Simulation summary

Hf4V4Si3Ge (Amm2, orthorhombic); SOGGA (remark: doubtful: it includes the strain energy of another functional's geometry); E_mix (ref. HfVGe and HfVSi, both I4/mmm): -0.600 meV per atom